Calculated properties

Crystal & Space group & Method & Remark & Result \\
\hline
trigonal SrSb2O6(11-20) covered by cubic CaF2(110) & - & r2SCAN+rVV10 with HSE06 band edges & - & valence band discontinuity ΔEv (positive if higher in CaF2) -1.89 eV; conduction band discontinuity ΔEc (positive if higher in CaF2) 2.74 eV \\
C2/m NbAs2(10-1) on P63mc CdSe(10-10) & - & r2SCAN+rVV10 & this method failed a lab check: work of separation & work of separation per unit area 0.460 J m-2 \\
Imm2 Cu2SnTe3(010) on I4/mmm Pr2O2Te(103) & - & r2SCAN+rVV10 with HSE06 band edges & this method failed a lab check: a barrier's change between two metals on one substrate; 4f levels left out & n-type barrier height 1.52 eV; p-type barrier height 0.731 eV \\
R-3m Pt3Te4(0001) on F-43m LiAlGe(110) & - & r2SCAN+rVV10 & this method failed a lab check: work of separation & work of separation per unit area 0.604 J m-2 \\
tetragonal NbPd3(101) deposited on orthorhombic BaAu2P4(001) & - & r2SCAN+rVV10 & - & d_min (film–substrate) 2.30 Å \\
hexagonal Pt2B(10-10)/B1 MgO(100) Schottky contact & - & r2SCAN+rVV10 with HSE06 band edges & this method failed a lab check: a barrier's change between two metals on one substrate & n-type barrier height 3.51 eV; p-type barrier height 3.18 eV \\
(103)-oriented YFe2Si2 surface & I4/mmm & r2SCAN meta-GGA & - & workfunction 3.90 eV \\
orthorhombic Ir3Si4(100) deposited on orthorhombic YGe(111) & - & r2SCAN+rVV10 & - & work of separation per unit area 2.37 J m-2; d_min (film–substrate) 2.58 Å; Φ(Ir3Si4) − Φ(YGe) 1.12 eV \\
CaFI/TiNBr van der Waals heterostructure & - & r2SCAN+rVV10 with HSE06 band edges & this method failed a lab check: barrier for holes & valence band discontinuity ΔEv (positive if higher in TiNBr) 0.0647 eV \\
cubic BN(110) deposited on orthorhombic CdP2(100) & - & r2SCAN+rVV10 & - & work of separation per unit area 0.417 J m-2; d_min (film–substrate) 2.31 Å; interfacial dipole shift 0.330 eV \\
cubic HfC(100)/cubic ErAuSn(100) Schottky contact & - & r2SCAN+rVV10 with HSE06 band edges & this method failed a lab check: a barrier's change between two metals on one substrate; 4f levels left out & n-type barrier height 0.223 eV; p-type barrier height -0.196 eV \\
orthorhombic K2S3(010) deposited on monoclinic TaON(100) & - & r2SCAN+rVV10 & - & work of separation per unit area 0.816 J m-2; d_min (film–substrate) 2.53 Å; interfacial dipole shift -1.38 eV \\
tetragonal ZnSiAs2(110) deposited on cubic Si(110) & - & r2SCAN+rVV10 & - & work of separation per unit area 2.57 J m-2; d_min (film–substrate) 2.33 Å; interfacial dipole shift -0.302 eV \\
trigonal V6C5(0001) deposited on α-W(111) & - & r2SCAN+rVV10 & - & work of separation per unit area 4.74 J m-2; d_min (film–substrate) 2.00 Å; Φ(V6C5) − Φ(W) 1.19 eV \\
tetragonal InGaP2(100) [zincblende (110)] covered by orthorhombic Sb2Se3(100) & - & r2SCAN+rVV10 with HSE06 band edges & - & valence band discontinuity ΔEv (positive if higher in Sb2Se3) -0.368 eV; conduction band discontinuity ΔEc (positive if higher in Sb2Se3) -0.808 eV \\
SnSe2 on BiI3 & - & r2SCAN+rVV10 with HSE06 band edges & this method failed a lab check: barrier for holes & valence band discontinuity ΔEv (positive if higher in BiI3) -0.313 eV \\